Simulation summary

Sn2S3Te [P3m1], v_S^0 (site 1 of 3), 24-atom host supercell, chemical potentials taken from the elemental phases by PET-OMAD-S (machine-learned potential) (remark: doubtful: it includes the strain energy of another functional's geometry) => defect formation enthalpy ΔH_f 1.61 eV
Mg2HgZnO4 [Amm2], neutral Zn-on-Hg antisite, 32-atom cell, from the pure elements by MACE-MPA-0 (machine-learned potential) => defect formation enthalpy ΔH_f -2.58 eV
chalcopyrite InLiTe2, v_Te^0, 32-atom host supercell, chemical potentials taken from the elemental phases by GGA-PBE => defect formation enthalpy ΔH_f 1.73 eV
AuGaGeTe4 [I-4], neutral Te-on-Au antisite, 35-atom cell, from the pure elements by LDA (remark: doubtful: it includes the strain energy of another functional's geometry) => defect formation enthalpy ΔH_f 1.32 eV